DFT (LDA) predicts that chalcopyrite CuAlS2 (space group I-42d) has a ΔEf of -0.95 eV/atom.
SCAN gives Hf4TiC5 (space group R-3m) (remark: doubtful: it includes the strain energy of another functional's geometry) a ΔEf of -1.07 eV/atom.
DFT (PBE) predicts that a sheet of CrGaS2Br2 (space group Pmm2) (1 layer) (remark: doubtful: it includes the strain energy of another functional's geometry) has a ΔEf of -0.82 eV/atom.
DFT (PBE) predicts that WMoSi4 (space group P4/mmm) has a ΔEf of -0.41 eV/atom.
PET-OMat-S (machine-learned potential) gives SiSn (space group Imm2) a ΔEf of 0.20 eV/atom.
DFT (PBE) gives HfZr (space group R-3m) a ΔEf of 0.06 eV/atom.
SCAN gives MgVAsO6 (space group Cm) (remark: doubtful: it includes the strain energy of another functional's geometry) a ΔEf of -2.19 eV/atom.
MACE-MPA-0 (machine-learned potential) predicts that Ni2CuTe4 (space group Fd-3m) has a ΔEf of -0.19 eV/atom.
MACE-MPA-0 (machine-learned potential) gives TaFeP (space group Pnma) a ΔEf of -0.84 eV/atom.
MACE-MPA-0 (machine-learned potential) gives CaMgRh4O8 (space group F-43m) a ΔEf of -1.44 eV/atom.
As measured, WS2 (C7, P63/mmc) has a formation enthalpy of -259.4 kJ/mol (298.15 K). PBE+D3(BJ) gives 3R-WS2 (space group R3m) a ΔEf of -0.95 eV/atom.
DFT (PBE) predicts that Ga3Al2P4As (space group Imm2) has a ΔEf of -0.48 eV/atom.